First-principles data

r2SCAN+rVV10 predicts that rhombohedral Pb$_{2}$AgNaI$_{6}$ (R3) has a nearest neighbours (Ag–I) of 3.03 Å, a nearest neighbours (Na–I) of 3.12 Å and a nearest neighbours (Pb–I) of 3.20 Å. r²SCAN predicts that KTl2YF6 (P21/c) has a mean Bader charge (K) of 0.89 e, a mean Bader charge (Tl) of 0.87 e, a mean Bader charge (Y) of 2.37 e and a mean Bader charge (F) of -0.83 e. r2SCAN+rVV10 predicts that monoclinic Y$_{5}$AsSe$_{5}$ (C2/m) has a resistivity times mean free path along worst axis of 33.0 ×10⁻¹⁶ Ω m². r²SCAN predicts that Ba2MgIn2 (C2/m) (remark: metallic, and in good metals electrons carry most of the heat) has a bulk over shear modulus of 1.81, a longitudinal sound speed of 3.04 km/s, a transverse sound speed of 1.71 km/s, a mean sound speed of 1.91 km/s, a Debye temperature of 171 K and a minimum lattice thermal conductivity of 0.33 W/(m K). r²SCAN predicts that orthorhombic Sn$_{7}$Ru$_{2}$Y$_{3}$ (Cmmm) has an absorption of a small sphere in water (400 to 700 nm) of 14 μm²/μm³ and an absorption of a small sphere in water (700 to 1350 nm) of 6.1 μm²/μm³. r²SCAN gives orthorhombic AuPtYLa (Amm2) a nearest neighbours (La–Pt) of 2.91 Å, a nearest neighbours (Pt–Au) of 3.00 Å and a nearest neighbours (Y–Au) of 3.02 Å. r²SCAN gives monoclinic MgCuNa$_{2}$F$_{6}$ (P2$_{1}$/c) an electron effective mass of 8.50 electron masses. r2SCAN+rVV10 gives triclinic C$_{24}$H$_{32}$I$_{6}$N$_{4}$Pb (P$\bar{1}$) a volume of 12 Å³ per atom. r2SCAN+rVV10 predicts that orthorhombic CeBa$_{3}$Se$_{7}$ (Imm2) has a hole mass (along b) of 1.4 m_e, a hole mass (along a) of 1.8 m_e and a hole mass (along c) of 18 m_e. r²SCAN gives orthorhombic InCo$_{2}$Mg$_{2}$ (Immm) a resistivity times mean free path along worst axis of 144 ×10⁻¹⁶ Ω m². r²SCAN gives tetragonal ZnCuCaSi$_{2}$ (I$\bar{4}$m2) a plasma frequency of 4.94 eV, a rms Fermi velocity of 8.82 ×10⁵ m/s, a resistivity times mean free path of 18.3 ×10⁻¹⁶ Ω m², a lowest plasma frequency of 4.43 eV, a highest plasma frequency of 5.18 eV and a resistivity times mean free path along best axis of 17.3 ×10⁻¹⁶ Ω m². r2SCAN+U gives Fe3O4 (Imma) an electron density of states mass of 1.6 m_e, an effective density of conduction states at 300 K of 4.9e+19 per cm³, a distance to the next conduction band of its spin of 0.17 eV, a distance to the conduction bottom of the other spin of 0.77 eV, a hole mass of 2.9 m_e and a hole density of states mass of 2.6 m_e. r²SCAN gives orthorhombic Cu$_{4}$LaSr (Pmmm) an electrons per atom (filled shells, La 5d) of 2.4, a band centre from the Fermi level (filled shells, La 5d) of -2.31 eV, an electrons per atom (filled shells, La 4f) of 0.2, a band centre from the Fermi level (filled shells, La 4f) of -1.94 eV, an electrons per atom (filled shells, Cu 3d) of 9.8 and a band centre from the Fermi level (filled shells, Cu 3d) of -3.10 eV. r²SCAN gives monoclinic AlNi$_{2}$Sc$_{4}$Ge$_{4}$ (C2/m) a mean interband ε2 from 800 to 2500 nm of 27. r²SCAN predicts that tetragonal Rh$_{2}$NiV (P4/mmm) has a formation energy of -0.4 eV per atom. r²SCAN predicts that orthorhombic Zn$_{3}$AuLa$_{2}$ (Pmm2) has a unscreened plasma energy of free electrons of 3.72 eV, a least unscreened plasma energy over polarisations of 3.57 eV, a lowest plasmon of 12.22 eV, a plasmonic quality −ε1/ε2 at 633 nm of 0.63, a sunlight absorbed by an opaque piece of 34 % and a daylight through a 10 nm film of 34 %. r²SCAN predicts that hexagonal ErNi₄B (P6/mmm) has a states at the Fermi level of 0.37 per eV per atom. r2SCAN+rVV10 predicts that monoclinic ScN$_{3}$O$_{9}$ (P2$_{1}$/c) has an elastic constant (C11) of 46.6 GPa, an elastic constant (C12) of 20.9 GPa, an elastic constant (C13) of 16.8 GPa, an elastic constant (C22) of 108 GPa, an elastic constant (C23) of 17.2 GPa and an elastic constant (C33) of 38.9 GPa. r²SCAN predicts that tetragonal ZnPdIrHf (I$\bar{4}$m2) has a mean Bader basin volume (Hf) of 12.1 Å³, a mean Bader basin volume (Ir) of 21.1 Å³, a mean Bader basin volume (Pd) of 17.3 Å³ and a mean Bader basin volume (Zn) of 11.9 Å³. r2SCAN+U+rVV10 gives monoclinic Mn$_{2}$TeO$_{3}$Br$_{2}$ (P2$_{1}$/m) an electron mass within layers of 1.5 m_e, an electron density of states mass of 1.9 m_e, an effective density of conduction states at 300 K of 6.5e+19 per cm³, a distance to the next conduction band of its spin of 0.22 eV, a hole mass of 3.2 m_e and a hole mass within layers of 2.6 m_e. r²SCAN gives hexagonal tungsten carbide a mean Bader charge (W) of 1.48 e and a mean Bader charge (C) of -1.48 e. r2SCAN shifted to the HSE06 gap predicts that trigonal PbTlIrH$_{6}$ (P3m1) has a refractive index at long wavelengths of 2.57, an electronic permittivity of 6.63, a refractive index at 589 nm of 2.79, a birefringence at long wavelengths of 0.183, a birefringence at 589 nm of 0.197 and a Abbe number of 7.8. r²SCAN predicts that hexagonal Sn$_{2}$Al$_{3}$ZnY$_{3}$ (P$\bar{6}$2m) has a plasma frequency of 3.16 eV, a rms Fermi velocity of 4.57 ×10⁵ m/s, a resistivity times mean free path of 24.4 ×10⁻¹⁶ Ω m², a lowest plasma frequency of 2.97 eV, a highest plasma frequency of 3.24 eV and a resistivity times mean free path along best axis of 23.9 ×10⁻¹⁶ Ω m². r2SCAN+U gives trigonal Pu$_{2}$InCl$_{6}$ (P$\bar{3}$1m) a formation energy of -2.1 eV per atom. r2SCAN+rVV10 gives C18H17BrO2S (P-1) a quadrupole coupling size (Br) of 538 MHz and a highest NQR line (Br) of 270 MHz. r²SCAN predicts that orthorhombic ScLaS$_{3}$ (Pnma) has an electrons per atom (filled shells, La 5d) of 1.7, an electrons per atom (filled shells, La 4f) of 0.2, a band centre from the valence band top (filled shells, La 4f) of -2.09 eV, an electrons per atom (filled shells, Sc 3d) of 1.6, an electrons per atom (filled shells, S 3p) of 4.7 and a band centre from the valence band top (filled shells, S 3p) of -2.72 eV. r2SCAN shifted to the HSE06 gap predicts that trigonal ZrMgTeO$_{6}$ (P$\bar{3}$1c) has a refractive index at 589 nm (across c) of 1.99 and a refractive index at 589 nm (along c) of 1.85. r²SCAN predicts that hexagonal ZnLaGe (P$\bar{6}$m2) has a volume of 23 Å³ per atom. r2SCAN+rVV10 gives monoclinic C$_{10}$H$_{8}$O$_{6}$Pb (C2/c) a field gradient Vzz (Pb) of -34.3 ×10²¹ V/m² and a field gradient's asymmetry (Pb) of 0.61. r2SCAN shifted to the HSE06 gap predicts that KNa2O(OH) (I4mm) has an onset of direct absorption at 1 per μm of 3.93 eV, a computed onset above band gap of 0.08 eV, an onset of direct absorption at 10 per μm of 4.96 eV, a direct absorption at 589 nm of 0.00 per μm and an efficiency of an ideal solar cell 0.5 μm thick by direct absorption of 0.1 %. r²SCAN predicts that monoclinic PtRh$_{2}$Ta$_{2}$ (C2/m) has an absorption of a small sphere in water (400 to 700 nm) of 9.6 μm²/μm³ and an absorption of a small sphere in water (700 to 1350 nm) of 4.1 μm²/μm³. r²SCAN gives LuNiGa4 (Cmcm) an electrons per atom (filled shells, Ga 4s) of 1.0, a band centre from the Fermi level (filled shells, Ga 4s) of -6.79 eV, an electrons per atom (filled shells, Ga 4p) of 2.1 and a band centre from the Fermi level (filled shells, Ga 4p) of -4.00 eV.